We ran HSE06 on r²SCAN+rVV10 geometries on zinc blende AlN with Ge on 12.5% of the cation sites and compensating vacancies on 4.17% of the cation sites (stress-free, one quasi-random Al40Ge6N48 cell) (remark: this method missed its lab check) and found that its calculated Eg (counting any defect levels) is 3.06 eV.

We ran r²SCAN with HSE06 band edges on I on Ge's site in diamond-cubic Ge (Fd-3m) (with the pure elements as reservoirs) (remark: an unsure finite-size correction; not checked against measurements) and found that its E_form (EF at midgap) is 3.54 eV and its q minimizing the formation energy E_f(q) at EF = Eg/2 above the VBM is 1 e.

When solid W(C16H20)H2 (C16H20 has SMILES CC(C)(c1ccc[cH-]1)C(C)(C)c1ccc[cH-]1) (molecular crystal, space group C2/c, 4 formula units per primitive cell, hypothetical packing copied from the Mo analogue) is calculated with PBE0-D4//rev-vdW-DF2 (remark: the same calculation in rev-vdW-DF2 missed its lab check on differences between like compounds), the static-lattice sublimation energy is 110.9 kJ/mol, the approximate solid-to-gas enthalpy change at 298 K (static energy change − 2RT) is 105.9 kJ/mol and the D4 dispersion correction to the static sublimation energy is 114.2 kJ/mol.

We ran LDA on r²SCAN+rVV10 geometries on a free-standing (100) film of 6 cation layers cut from θ (C2/m) Al2O3 (indexed on a 11.8 × 2.9 × 5.6 Å cell, 2×1 cell, with 3 HF taken up on each face per 33 Å² cell) (remark: not checked against measurements) and found that its surface formation energy (mean of both faces, relative to the crystal and free HF at 0 K) is -0.98 J/m2, its E − E(bulk R-3c corundum + free HF) at 0 K is -38.6 meV per cation, its energy of the crystal that it was cut from relative to the bulk α (corundum, R-3c) phase is 127.8 meV per cation and its total-energy change on adsorption per HF added to the pristine slab (negative if stabilizing) is -1.285 eV.

When a pair made of an interstitial N atom and an interstitial N atom in baddeleyite-type hafnium dioxide (charge -1, spin 1/2, about Ci symmetry, nucleus: Hf with 7 O at 2.04 to 2.28 Å and 1 N at 2.43 Å, 2.43 Å from the atom with the most spin, mean of 2 alike) is calculated with PBEsol on HSE06 geometries (remark: hardly checked against measurements for such a metal; the orbital term is left out, and may be large; the isotropic part lacks core polarization), the isotropic component of the ¹⁷⁷Hf hyperfine tensor is 24.5 MHz and the dipolar ¹⁷⁷Hf hyperfine coupling constant T (A∥ = a_iso + 2T) is 2.94 MHz.

When the ionizing electron–GeH2(OH)2 collision producing GeH2(OH) + OH⁺ + 2e in the gas phase is calculated with CCSD(T)//ωB97X-D3(BJ) (remark: not checked against measurements), the thermodynamic threshold energy at 0 K is 17.46 eV.

When the reaction H(g) → H(surface) on H/Si(100), coverage 1.7 H nm⁻², adsorbed on the clean p(2×2) buckled-dimer reconstruction (cell area 1.18 nm²) is calculated with RPBE//r²SCAN+rVV10 (remark: r2SCAN+rVV10 missed its lab check on metals), the mean energy change of the reaction on going from zero to this coverage is -3.13 eV.

We ran RPBE ΔSCF on r²SCAN+rVV10 geometries on a C atom (in C4H10AlO; bonded to H, O and 2 C) of reacted AlMe2(OiPr) (split into C4H10AlO (on Mo and O) and CH3 (on Mo)) on Mo(110), with half a layer of O in threefold hollows (2×1) (coverage 0.89 per nm²) (remark: not checked against measurements; other products may be lower) and found that its core-level C 1s binding-energy shift (relative to C bonded to H, O and 2 C in gaseous AlMe2(OiPr), after adding the adsorbate-free surface's work function) is -0.48 eV.

We ran LC-ωPBE-D3(BJ)/SMD//B3LYP-D4 on the aqueous cleavage of the Si-N bond of Si(OH)3-NHCH3 (a cluster model of SiCN) by OH⁻ (3 further explicit waters, etchant at 1 mol/L, an alternative to the lowest path found, associative path) (remark: this method missed its lab check; ωB97M-V's Si-N barriers are far below those from measured etch rates) and found that its ΔG‡ at 25 °C (maximum rise in G from the reactants or any prior minimum) is 53.9 kJ/mol.

We ran PBE0-D3(BJ) on r²SCAN+rVV10 geometries on one Ar atom in carbon-doped oxide (SiCOH) with two CH3 for every three Si (amorphous Si27C18O45H54 model) (remark: not checked against measurements; the glass is a bond-switching model) and found that its median over 5 cells of the minimum solution energy (relative to the free gas, negative if bound) is -0.18 eV.

We ran rev-vdW-DF2 on gaseous Ta(C7H7)(C5H4Me) (C7H7 has SMILES C1=CC=C[CH-]C=C1) (from the crystal with space group P21/c, 4 formula units per primitive cell) and found that its permanent electric dipole moment (μ) is 2.22 D and its average length of the Ta–C bonds is 2.339 Å.

When a surface Zn atom (bonded to 3 O, and to Cl of the adsorbate; level with the adsorbate-free surface's top heavy atom; one of 2 alike) beside the adsorbed product of the step MoO2Cl2 → MoO2Cl* + Cl* on bare wurtzite ZnO(10-10) surface (θ = 0.75 nm⁻²) is calculated with r²SCAN+rVV10 (remark: the product may have lower forms), the shortest Zn–O bond length is 1.94 Å, the longest Zn–O bond is 2.05 Å and the surface–adsorbate Zn–Cl bond length is 2.35 Å.